Simulation summary

1. Q³ α-cristobalite SiO2(101) surface (4.9 SiOH nm⁻²), band of the bend of CH bonded to two C and Hf (the 4th highest in wavenumber of 5 such; 2 modes per cell) at the reacting site before the step O-Hf(C5H5)(OH)2* + H2O → O-Hf(OH)3* + CpH (earlier: HfCp(NMe2)3 binds at O-H and loses NMe2 as HNMe2, then H2O replaces the grafted group's NMe2 with OH, releasing HNMe2 (twice)), 1.6 nm² per periodic cell: rev-vdW-DF2 (remark: such values missed their lab check in r2SCAN+rVV10) harmonic wavenumber (intensity-weighted mean) 886 cm-1
2. gallium nitride, (V_{N} + P_{N}) complex, charge 0, Cs symmetry, local vibrational mode: the highest of 3, mainly a stretch of Ga-P, in a phonon gap: HSE06 at r2SCAN's lattice (remark: its lab check passed, but had no case like this) harmonic wavenumber 467 cm-1
3. Ru(0001) with no preadsorbed species, band of the C-C stretch of CH bonded to two C and Ru (mixed with the bend of CH bonded to two C and Ru; the highest in wavenumber of 3 such; 2 modes per cell) at the reacting site before the step C5H5* → C5H4* + H* (earlier: Cp is adsorbed alone), 1.0 nm² per periodic cell: r2SCAN+rVV10 (remark: such values missed their lab check in r2SCAN+rVV10) harmonic wavenumber (intensity-weighted mean) 1304 cm-1, harmonic wavenumber with D in place of H 1249 cm-1
4. β-Si3N4(0001) with 6.0 NH2 and 6.0 NH per nm², band of the symmetric N-H stretch of weakly hydrogen-bonded NH2 bonded to Hf and Si (one mode per cell) at the reacting site after the step N-H* + Hf(NMe2)4 → N-Hf(NMe2)3* + HNMe2, 1.5 nm² cell: GGA-PBEsol (remark: such values missed their lab check in r2SCAN+rVV10; the product may have lower forms) harmonic wavenumber 3353 cm-1
5. α-quartz germanium dioxide, (N_{O} + Al_{Ge}) complex, charge +1, C1 symmetry, local vibrational mode: the 3rd highest of 5 found about its light atoms, in a phonon gap: PBEsol at r2SCAN's lattice (remark: its lab check passed, but had no case like this) harmonic wavenumber 405 cm-1
6. a-InGaZnO4 terminated by OH at an areal density of 6.9 nm⁻², band of the O-H stretch of OH bonded to two Zn (one mode per cell) at the reacting site before the step O-H* + O-ZnEt* → (O)2Zn* + C2H6 (earlier: ZnEt2 binds at O-H and loses Et as C2H6), 1.2 nm² per periodic cell: r2SCAN+rVV10 (remark: such values missed their lab check in r2SCAN+rVV10; one small patch, and a learned potential made the glass) harmonic wavenumber 3759 cm-1, anharmonic wavenumber (Morse estimate) 3569 cm-1, harmonic wavenumber with D in place of H 2736 cm-1
7. p(2×2) asymmetric-dimer phase of bare Si(100), band of the C-H stretch of CH bonded to two C and Hf (5 modes per cell) at the reacting site after the step HfCp(NMe2)3 → Hf(C5H5)(NMe2)2* + NMe2*, 1.2 nm² per periodic cell: GGA-PBEsol (remark: the product may have lower forms) harmonic wavenumber (intensity-weighted mean) 3053 cm-1
8. polar orthorhombic hafnium oxide [Pca21], (H_{i} + H_{i}) complex, charge -2, C1 symmetry, local vibrational mode: the 4th highest of 6: r²SCAN harmonic wavenumber 1310 cm-1, harmonic wavenumber (D in place of H at both of the defect's H) 949 cm-1
9. hexagonal lanthanum oxide, (H_{i} + Zr_{La}) complex, charge +2, C1 symmetry, local vibrational mode: the 3rd highest of 3 found about its light atoms, a bend or wag of H across its bond to O: PBEsol at r2SCAN's lattice (remark: the structure may be metastable in r2SCAN; further local modes may be missing) harmonic wavenumber 955 cm-1
10. theta-Al2O3 [C2/m], interstitial H, charge -1, Cs symmetry, local vibrational mode: the 3rd highest of 3, a bend or wag of H across its bonds to Al and Al: PBEsol at r2SCAN's lattice harmonic wavenumber 1164 cm-1
11. aluminum arsenide, (H_{i} + C_{As}) complex, charge -2, C2v symmetry, local vibrational mode: the 5th highest of 14: r²SCAN harmonic wavenumber 675 cm-1, harmonic wavenumber (¹³C in place of ¹²C at the defect's C) 654 cm-1
12. Mo(110) with no preadsorbed species, band of the umbrella of CH3 bonded to O (one mode per cell) at the reacting site before the step OMe* → O* + CH3* (earlier: OMe is adsorbed alone), 1.1 nm² per periodic cell: GGA-PBEsol (remark: such values missed their lab check in r2SCAN+rVV10) harmonic wavenumber 1378 cm-1